Y2Ge2O7 (P41212)
functional: DFT-HSE06
theoretical minimum direct band gap: 5.87 eV
D_calc: 5.02 g/cm³
energy above the lowest-energy combination of other phases: -42 meV/atom

LiSr4B3N6 (Im-3m)
functional: DFT-HSE06
theoretical minimum direct band gap: 4.16 eV

rhombohedral BaLa2O4 (No. 166)
functional: DFT-HSE06
theoretical minimum direct band gap: 4.63 eV

monoclinic Al3O4(OH) (No. 9)
functional: DFT-HSE06
theoretical minimum direct band gap: 7.91 eV

triclinic La3YSi4O14 (No. 1)
functional: DFT-HSE06
theoretical minimum direct band gap: 6.79 eV

monoclinic potassium disilicate (No. 14)
functional: DFT-HSE06
theoretical minimum direct band gap: 6.01 eV

ScInSe2 (P63/mmc)
functional: DFT-r2SCAN
theoretical minimum direct band gap: 1.08 eV
theoretical E_gap with SO coupling: 0.33 eV

monoclinic gallium(III) selenide
functional: DFT-HSE06
theoretical minimum direct band gap: 2.10 eV
D_calc: 4.90 g/cm³
energy above the lowest-energy combination of other phases: -16 meV/atom
lab value: band gap 1.98 eV (β, 300 K, electrical)

Mg10P4N13F (Cm)
functional: DFT-HSE06
theoretical minimum direct band gap: 4.33 eV

Bi2Se2S (Pnma)
functional: DFT-HSE06
theoretical minimum direct band gap: 1.44 eV
theoretical E_gap with SO coupling: 0.91 eV

orthorhombic strontium sulfate (No. 19)
functional: DFT-HSE06
theoretical minimum direct band gap: 7.44 eV
D_calc: 3.53 g/cm³
lab value: SrSO4 (α, rhombic, Pnma): density 3.96 g/cm³ (293 K)

Sn5O8 (Pca21)
functional: DFT-HSE06
theoretical minimum direct band gap: 0.78 eV